| formula | symmetry | theory | real part of the dielectric constant at a wavelength of 633 nm | ε″(633 nm) |
|---|---|---|---|---|
| Ba5La3Te8 | R-3m | r2SCAN+rVV10 | 3.5 | 0.83 |